Calculated properties

wittichenite BiCu₃S₃ (011) surface, S-terminated, with Cu and S beneath, from the bulk band edges; HSE06; electron affinity (EA) 3.97 eV
C3H9AsN6O4 (space group P-1), (010) surface, ending in H over N, from the bulk band edges; r2SCAN+rVV10; electron affinity (EA) 1.51 eV
ZnSe2O5 (space group Pbcn), (001) surface, ending in Se over O, from the bulk band edges; HSE06; electron affinity (EA) 2.20 eV
α-SnF₂ (101̄) surface, F-terminated, with Sn beneath, from the bulk band edges; r2SCAN; electron affinity (EA) 2.13 eV
monoclinic Ca₂SnO₂S₂ (001) surface (space group C2/m, No. 12), S-terminated, with Ca beneath, from the bulk band edges; HSE06; electron affinity (EA) 2.08 eV
orthorhombic BiMg₂VO₆ (221) surface (space group Cmcm, No. 63), terminated by a half-occupied layer of O, with a half-occupied layer of O and O beneath, from the bulk band edges; r2SCAN; electron affinity (EA) 3.55 eV
hexagonal RbNiBr₃ (112̄0) surface (space group P6₃/mmc, No. 194), terminated by a half-occupied layer of RbNiBr, with Br beneath, from the bulk band edges; r2SCAN+U+rVV10; electron affinity (EA) 3.33 eV
AgCuHgSiS4 (space group I-4), (101) surface, ending in half a plane of Hg over S, from the bulk band edges; HSE06; electron affinity (EA) 4.46 eV
half-Heusler ThPtSn (111) surface, Th-terminated, with Pt beneath, from the bulk band edges; r2SCAN; electron affinity (EA) 1.71 eV
orthorhombic SrCaZnAs₂ (100) surface (space group Cmc2₁, No. 36), SrCaZnAs₂-terminated, with SrCaZnAs₂ beneath, from the bulk band edges; HSE06; electron affinity (EA) 2.71 eV
monoclinic Sr₃Al₂As₄ (001) surface (space group C2/c, No. 15), terminated by a half-occupied layer of Sr, with AlAs beneath, from the bulk band edges; r2SCAN+rVV10; electron affinity (EA) 2.16 eV
ZnIrF6 (space group R-3), (0001) surface, ending in 3 F over Ir, from the bulk band edges; r2SCAN; electron affinity (EA) 7.98 eV
double perovskite NaPr₂IrO₆ (001) surface, terminated by 1.5 O (out of 2 O), with NaIr beneath, from the bulk band edges; r2SCAN (remark: 4f levels left out); electron affinity (EA) 4.27 eV
orthorhombic ordered MgSe₀.₈S₀.₂ (105) surface (space group Immm, No. 71), Mg₅Se₄S-terminated, with Mg₅Se₄S beneath, from the bulk band edges; r2SCAN; electron affinity (EA) 2.70 eV
Sr2Hf3O8 (space group C2/m), (100) surface, ending in Sr over 4 O, from the bulk band edges; HSE06; electron affinity (EA) -1.60 eV
monoclinic BaIr₂Si₉ (001) surface (space group C2/c, No. 15), Si-terminated, with 2 Si beneath, from the bulk band edges; r2SCAN; electron affinity (EA) 3.91 eV
monoclinic ordered Mg₀.₁₂₅Zn₀.₈₇₅O (021) surface (space group Cm, No. 8), MgZn₃O₄-terminated, with Zn₄O₄ beneath, from the bulk band edges; HSE06; electron affinity (EA) 3.88 eV
wurtzite-derived Zn₂PN₃ (100) surface, Zn-terminated, with N beneath, from the bulk band edges; HSE06; electron affinity (EA) 1.75 eV
orthorhombic BaCu₂Ge₂O₇ (001) surface (space group Pnma, No. 62), terminated by 2 O, with 2 Cu beneath, from the bulk band edges; r2SCAN; electron affinity (EA) 4.34 eV
monoclinic BaCuSi₂P₃ (010) surface (space group P2₁/m, No. 11), SiP-terminated, with SiP beneath, from the bulk band edges; r2SCAN; electron affinity (EA) 4.47 eV
monoclinic Y₂Bi₂O₇ (101) surface (space group P2₁, No. 4), terminated by 3 O, with Bi, BiO₂, BiO, YO₂, BiO, Y, YO₂ and YO₃ beneath, from the bulk band edges; HSE06; electron affinity (EA) 3.94 eV
SnN2Se2 (space group C2/m), (001) surface, ending in N over N, from the bulk band edges; r2SCAN+rVV10; electron affinity (EA) 5.25 eV
MgAgAs-type ScAuSn (110) surface, ScAuSn-terminated, with ScAuSn beneath, from the bulk band edges; HSE06; electron affinity (EA) 4.00 eV
orthorhombic Zn₂GaO₂N (100) surface (space group Cmc2₁, No. 36), ZnO-terminated, with GaN beneath, from the bulk band edges; HSE06; electron affinity (EA) 3.79 eV